{"compound": "interstitial H in amorphous InGaZnO4 (cooled at 270 K/ps)", "system": "168-atom sample no. 5", "method": "DD-PBE0 + transition-state theory with r2SCAN prefactors", "remark": "a learned potential made the glass; the activation energy is too high, to judge by measurements; the highest saddle's energy is only estimated", "log10 defect diffusivity (cm²/s), 100 °C, EF at conduction band minimum, trapping at q = -1": -26.0, "log10 defect diffusivity (cm²/s), 200 °C, EF at conduction band minimum, trapping at q = -1": -20.5, "log10 defect diffusivity (cm²/s), 300 °C, EF at conduction band minimum, trapping at q = -1": -16.9, "log10 defect diffusivity (cm²/s), 400 °C, EF at conduction band minimum, trapping at q = -1": -14.3}
{"compound": "missing oxygen atom in amorphous In-Ga-Zn oxide with In, Ga and Zn in the atomic ratio 1:1:2", "system": "model 7 (162 atoms/cell)", "method": "HSE06 (relaxed in HSE06) + transition-state theory with r2SCAN prefactors", "remark": "a learned potential made the glass; not checked against measurements; corrected for the glass's own relaxation", "log10 defect diffusivity (cm²/s), 100 °C, EF at conduction band minimum, trapping at q = 0": -21.1, "log10 defect diffusivity (cm²/s), 200 °C, EF at conduction band minimum, trapping at q = 0": -16.8, "log10 defect diffusivity (cm²/s), 300 °C, EF at conduction band minimum, trapping at q = 0": -14.2, "log10 defect diffusivity (cm²/s), 400 °C, EF at conduction band minimum, trapping at q = 0": -12.4}